First-principles data

Formula; Symmetry; Case; Functional; Remark; Result
Hf2Zr2AuCu; C2/m; (100) surface, 16.9 Å film; DFT (PBE); -; E_vac − E_F 3.9 eV
TaMoC2; Imm2; W substituting for Ta, 25% W; r2SCAN meta-GGA; -; N(E) within ~0.4 eV of E_F 0.436 states/eV per atom
SSeW; -; 2D sheet; r2SCAN meta-GGA; doubtful; ionization potential 5.3 eV
(100) B2V3 surface; P4/mbm; 11.4 Å film; DFT-LDA; doubtful: it includes the strain energy of another functional's geometry; surface energy per unit area 4.5 J/m^2